InGaZnO4 (amorphous, low density, 5.53 g/cm³), In atom (with a share of the trapped electrons; neighbours O at 2.10, 2.17, 2.23 and 2.36 Å; nearest metal In at 2.80 Å; 4.63 Å from the defect) at interstitial H (charge -1; as a hydroxyl; nearest metals Ga at 2.4 Å, In at 2.6 Å, In at 2.8 Å, Ga at 2.8 Å and In at 2.8 Å) by r²SCAN ΔSCF (remark: not checked against measurements; a learned potential made the glass; the structure isn't a minimum in HSE06; metals trap two of the electrons, and in HSE06 such forms are almost never as stable as charge +1; includes a lasting rearrangement of the glass; without the cell's charged background, about 0.2 eV higher per unit of positive charge) → core-level In 3d binding-energy shift (relative to its element's mean in the defect-free film) -0.25 eV